Simulation summary

formula & space group & system & method & result \\
\hline
La$_{2}$ScInO$_{6}$ & P2$_{1}$/c, monoclinic & at 600 K & DFT (r2SCAN) & lattice thermal conductivity (a) 2.3 W/(m K); lattice thermal conductivity (b) 2.1 W/(m K); lattice thermal conductivity (c) 2.2 W/(m K) \\
CmCl3 & P63/m & at 600 K & DFT (r2SCAN) & lattice thermal conductivity (a) 0.89 W/(m K); lattice thermal conductivity (b) 0.89 W/(m K); lattice thermal conductivity (c) 1.4 W/(m K) \\
K$_{3}$SmGa$_{3}$B$_{12}$S$_{12}$I & P6$_{3}$22, hexagonal & at 300 K & DFT (r2SCAN) & lattice thermal conductivity 0.47 W/(m K); isotopically pure lattice thermal conductivity 0.47 W/(m K); lattice thermal conductivity in 100 nm grains 0.45 W/(m K); lattice thermal diffusivity 0.33 mm²/s; isochoric heat capacity 1.41 MJ/(m³ K); heat capacity weighted anharmonic linewidth percent of frequency 4.9 \\
Ag$_{2}$AlF$_{5}$ & Immm, orthorhombic & at 300 K & DFT (r2SCAN) & lattice thermal conductivity (a) 3.6 W/(m K); lattice thermal conductivity (b) 2.0 W/(m K); lattice thermal conductivity (c) 1.3 W/(m K) \\
Pr$_{3}$WO$_{6}$Cl$_{3}$ & P6$_{3}$/m, hexagonal & at 300 K & DFT (r2SCAN) & lattice thermal conductivity 3.3 W/(m K); isotopically pure lattice thermal conductivity 3.3 W/(m K); lattice thermal conductivity in 100 nm grains 2.4 W/(m K); lattice thermal diffusivity 1.5 mm²/s; isochoric heat capacity 2.16 MJ/(m³ K); heat capacity weighted anharmonic linewidth percent of frequency 2.0 \\
CoGaCrO$_{4}$ & P4$_{1}$22, tetragonal & at 300 K & r2SCAN+U & lattice thermal conductivity 26 W/(m K); isotopically pure lattice thermal conductivity 26 W/(m K); lattice thermal conductivity in 100 nm grains 9.5 W/(m K); lattice thermal diffusivity 8.7 mm²/s; isochoric heat capacity 2.95 MJ/(m³ K); heat capacity weighted anharmonic linewidth percent of frequency 0.97 \\
perovskite yttrium orthoferrite & - & at 300 K & r2SCAN+U & lattice thermal conductivity 5.7 W/(m K); isotopically pure lattice thermal conductivity 5.7 W/(m K); lattice thermal conductivity in 100 nm grains 3.9 W/(m K); lattice thermal diffusivity 2.0 mm²/s; isochoric heat capacity 2.91 MJ/(m³ K); heat capacity weighted anharmonic linewidth percent of frequency 2.4 \\
Mg3Al2Si3O12 & Ia-3d & at 600 K & DFT (r2SCAN) & lattice thermal conductivity 2.6 W/(m K); isotopically pure lattice thermal conductivity 2.7 W/(m K); lattice thermal conductivity in 100 nm grains 2.5 W/(m K); lattice thermal diffusivity 0.66 mm²/s; isochoric heat capacity 3.87 MJ/(m³ K); heat capacity weighted anharmonic linewidth percent of frequency 7.7 \\
BaMg(SO$_{4}$)$_{2}$ & R$\bar{3}$, rhombohedral & at 600 K & DFT (r2SCAN) & lattice thermal conductivity (a) 1.6 W/(m K); lattice thermal conductivity (b) 1.6 W/(m K); lattice thermal conductivity (c) 1.1 W/(m K) \\
BiPtScO$_{6}$ & P4$_{2}$nm, tetragonal & at 600 K & DFT (r2SCAN) & lattice thermal conductivity 6.0 W/(m K); isotopically pure lattice thermal conductivity 6.0 W/(m K); lattice thermal conductivity in 100 nm grains 4.2 W/(m K); lattice thermal diffusivity 1.9 mm²/s; isochoric heat capacity 3.13 MJ/(m³ K); heat capacity weighted anharmonic linewidth percent of frequency 2.9 \\
olivine cobalt(III) phosphate & - & at 300 K & r2SCAN+U & lattice thermal conductivity (a) 6.8 W/(m K); lattice thermal conductivity (b) 6.2 W/(m K); lattice thermal conductivity (c) 7.2 W/(m K) \\
ordered Ga$_{0.25}$Al$_{0.75}$N & Cm, monoclinic & at 600 K & DFT (r2SCAN) & lattice thermal conductivity (a) 50 W/(m K); lattice thermal conductivity (b) 69 W/(m K); lattice thermal conductivity (c) 55 W/(m K) \\
NaBO2 & R-3c & at 300 K & DFT (r2SCAN) & lattice thermal conductivity (a) 1.3 W/(m K); lattice thermal conductivity (b) 1.3 W/(m K); lattice thermal conductivity (c) 1.1 W/(m K) \\
GdWO$_{4}$Cl & C2/m, monoclinic & at 300 K & DFT (r2SCAN) & lattice thermal conductivity 1.7 W/(m K); isotopically pure lattice thermal conductivity 1.7 W/(m K); lattice thermal conductivity in 100 nm grains 1.4 W/(m K); lattice thermal diffusivity 0.93 mm²/s; isochoric heat capacity 1.83 MJ/(m³ K); heat capacity weighted anharmonic linewidth percent of frequency 4.4 \\
ordered MgSn$_{0.5}$Si$_{0.5}$P$_{2}$ & I$\bar{4}$, tetragonal & at 300 K & DFT (r2SCAN) & lattice thermal conductivity 17 W/(m K); isotopically pure lattice thermal conductivity 18 W/(m K); lattice thermal conductivity in 100 nm grains 6.8 W/(m K); lattice thermal diffusivity 11 mm²/s; isochoric heat capacity 1.55 MJ/(m³ K); heat capacity weighted anharmonic linewidth percent of frequency 0.60 \\
Sr$_{2}$LaPtO$_{6}$ & P2$_{1}$/c, monoclinic & at 300 K & DFT (r2SCAN) & lattice thermal conductivity 2.3 W/(m K); isotopically pure lattice thermal conductivity 2.3 W/(m K); lattice thermal conductivity in 100 nm grains 1.8 W/(m K); lattice thermal diffusivity 0.99 mm²/s; isochoric heat capacity 2.35 MJ/(m³ K); heat capacity weighted anharmonic linewidth percent of frequency 3.6 \\
vanadium monotelluride & P4/nmm, tetragonal & at 300 K & r2SCAN+rVV10 & lattice thermal conductivity (a) 13 W/(m K); lattice thermal conductivity (b) 13 W/(m K); lattice thermal conductivity (c) 2.1 W/(m K) \\
Mn2AlCr3Se8 & R-3m & at 300 K & DFT (r2SCAN) & lattice thermal conductivity (a) 9.8 W/(m K); lattice thermal conductivity (b) 9.8 W/(m K); lattice thermal conductivity (c) 9.3 W/(m K) \\
Li$_{2}$SrSnS$_{4}$ & I$\bar{4}$2m, tetragonal & at 300 K & DFT (r2SCAN) & lattice thermal conductivity (a) 2.7 W/(m K); lattice thermal conductivity (b) 2.7 W/(m K); lattice thermal conductivity (c) 2.0 W/(m K) \\
tetragonal ScTaSi2O8 & I-4m2 & at 300 kelvin & DFT (r2SCAN) & lattice thermal conductivity 15 W/(m K); isotopically pure lattice thermal conductivity 16 W/(m K); lattice thermal conductivity in 100 nm grains 9.3 W/(m K); lattice thermal diffusivity 5.9 mm²/s; isochoric heat capacity 2.63 MJ/(m³ K); heat capacity weighted anharmonic linewidth percent of frequency 1.0 \\
MnPt3O6 & Cmmm & at 600 K & r2SCAN+U & lattice thermal conductivity (a) 14 W/(m K); lattice thermal conductivity (b) 10 W/(m K); lattice thermal conductivity (c) 18 W/(m K) \\
Cu2InGaTe4 & I-4 & at 300 K & r2SCAN+rVV10 & lattice thermal conductivity 8.5 W/(m K); isotopically pure lattice thermal conductivity 8.7 W/(m K); lattice thermal conductivity in 100 nm grains 3.8 W/(m K); lattice thermal diffusivity 6.0 mm²/s; isochoric heat capacity 1.41 MJ/(m³ K); heat capacity weighted anharmonic linewidth percent of frequency 1.2 \\
CdZn2Se3 & Cc & at 300 K & r2SCAN+rVV10 & lattice thermal conductivity 5.9 W/(m K); isotopically pure lattice thermal conductivity 6.0 W/(m K); lattice thermal conductivity in 100 nm grains 2.8 W/(m K); lattice thermal diffusivity 3.6 mm²/s; isochoric heat capacity 1.63 MJ/(m³ K); heat capacity weighted anharmonic linewidth percent of frequency 1.7 \\
ZnCr2O6 & C2/m & at 300 K & r2SCAN+U & lattice thermal conductivity (a) 1.6 W/(m K); lattice thermal conductivity (b) 2.2 W/(m K); lattice thermal conductivity (c) 2.3 W/(m K) \\